Computed values

PET-OMat-S (machine-learned potential) predicts that a neutral v(Se) center (site 3 of 4) in Mo1 S2 Se2 V1 (Pm) (pure-element reservoirs, 24-atom supercell) (remark: doubtful: it includes the strain energy of another functional's geometry) has an energy of formation of 1.72 eV.
DFT (LDA) predicts that a neutral Sn(Ti) center (site 2 of 2) in S8 Sn1 Ti2 Zr1 (P2/m) (pure-element reservoirs, 24-atom supercell) (remark: doubtful: it includes the strain energy of another functional's geometry) has an energy of formation of 2.92 eV.
DFT (PBEsol) predicts that a neutral V(Te) center (next to 1 Hg and 3 Zn) in ordered Hg0.25Zn0.75Se0.25Te0.75 (Amm2) (pure-element reservoirs, 32-atom supercell) has an energy of formation of 1.59 eV.
DFT (r2SCAN) gives a neutral V(In) center (site 1 of 3) in Al1 As6 Ga2 In3 (Pm) (pure-element reservoirs, 24-atom supercell) (remark: doubtful) an energy of formation of 3.49 eV.
DFT (PBEsol) predicts that a neutral Li(i) center in As2 Na1 Pt1 Rb1 (C2/c) (pure-element reservoirs, 30-atom supercell) has an energy of formation of 0.50 eV.
r2SCAN+rVV10 gives a neutral H(i) center in Ga1 Mn2 Zn5 (Pbam) (pure-element reservoirs, 32-atom supercell) an energy of formation of 0.65 eV.
DFT (PBEsol) predicts that a neutral Cu(Ge) center in Cu1 Ge1 Ti1 (P63mc) (pure-element reservoirs, 36-atom supercell) has an energy of formation of 1.03 eV.
PET-OMat-S (machine-learned potential) gives a neutral P vacancy (9-fold site) in CaRu6P4 (P-6m2) (33-atom cell, from the pure elements) an energy of formation of 4.76 eV.
hybrid DFT (HSE06) predicts that a neutral V(Ge) center in Au2 Ca1 Ga1 Ge1 (P4/nmm) (pure-element reservoirs, 30-atom supercell) (remark: doubtful: it includes the strain energy of another functional's geometry) has an energy of formation of 1.01 eV.
r2SCAN+SOC gives a neutral Al vacancy (next to 2 Ag, 8 Al and 2 Cu) in TiAgCuAl9 (P4mm) (24-atom cell, from the pure elements) (remark: doubtful) an energy of formation of 0.40 eV.
DFT (PBEsol) gives a neutral V(B) center in B1 Co1 Cr1 (Fmmm) (pure-element reservoirs, 36-atom supercell) an energy of formation of 1.86 eV.
vdW-DF3-opt1 predicts that a neutral V(Zr) center in Sc1 Si1 Zr1 (P4/nmm) (pure-element reservoirs, 24-atom supercell) has an energy of formation of 1.68 eV.
N12 gives a neutral V(F) center (next to 2 Ca) in Ag1 Ca1 F6 Rb2 (P4/mmm) (pure-element reservoirs, 30-atom supercell) (remark: doubtful: it includes the strain energy of another functional's geometry) an energy of formation of 2.57 eV.
r2SCAN+rVV10 predicts that a neutral V(Rb) center in Po2 Rb2 Zn1 (Ibam) (pure-element reservoirs, 30-atom supercell) has an energy of formation of 3.10 eV.
r2SCAN+SOC predicts that a neutral V(W) center (site 3 of 6) in Ta1 W14 Zr1 (Cmmm) (pure-element reservoirs, 32-atom supercell) (remark: doubtful: it includes the strain energy of another functional's geometry) has an energy of formation of 3.29 eV.
DFT (r2SCAN) gives a neutral N vacancy (6-fold site) in Zr5TaC2N4 (P-6m2) (48-atom cell, from the pure elements) an energy of formation of 3.36 eV.
DFT (LDA) gives a neutral Cd(Pb) center (site 6 of 6) in ordered Pb3CdSe0.5Te3.5 (Pm) (pure-element reservoirs, 32-atom supercell) (remark: doubtful: it includes the strain energy of another functional's geometry) an energy of formation of 0.50 eV.
r2SCAN+rVV10 predicts that a neutral Xe(i) center in Hf1 Sn1 Te4 (Cmc21) (pure-element reservoirs, 36-atom supercell) (remark: doubtful: it includes the strain energy of another functional's geometry) has an energy of formation of 3.09 eV.
r2SCAN+rVV10 gives a neutral V(Cs) center in Br2 Cs1 Tl1 (R-3m) (pure-element reservoirs, 28-atom supercell) (remark: doubtful: it includes the strain energy of another functional's geometry) an energy of formation of 4.78 eV.
DFT (r2SCAN) predicts that a neutral Ti vacancy in TiAgAl3 (R3m) (35-atom cell, from the pure elements) has an energy of formation of 2.42 eV.
rMS-RPBEl predicts that a neutral C(i) center in Mo1 N6 Ta1 W4 (P-6m2) (pure-element reservoirs, 48-atom supercell) (remark: doubtful: it includes the strain energy of another functional's geometry) has an energy of formation of 2.46 eV.
DFT (r2SCAN) predicts that a neutral N(i) center in Ag1 La4 Mg3 (P4/mmm) (pure-element reservoirs, 32-atom supercell) has an energy of formation of -2.72 eV.
DFT (PBEsol) predicts that a neutral Ru(Ge) center in Ba1 Ge2 Ru2 (Fddd) (pure-element reservoirs, 30-atom supercell) has an energy of formation of 3.52 eV.
DFT (r2SCAN) predicts that a neutral Xe(i) center in Ba2 Cu5 La1 S6 (C2/m) (pure-element reservoirs, 42-atom supercell) (remark: doubtful: it includes the strain energy of another functional's geometry) has an energy of formation of 5.99 eV.